Computed values

AlBNP (space group Pmc2$_{1}$), neutral boron antisite on the aluminum site ($\mathrm{B_{Al}}$), 64-atom supercell, elemental reference states by DFT (LDA) (remark: doubtful: it includes the strain energy of another functional's geometry) → formation energy 1.97 eV
Ga3Al3As2Sb4 (space group Pm), neutral Ga-on-Sb antisite (site 3 of 4), 24-atom cell, from the pure elements by r2SCAN+D3(BJ) (remark: doubtful: it includes the strain energy of another functional's geometry) → formation energy 1.89 eV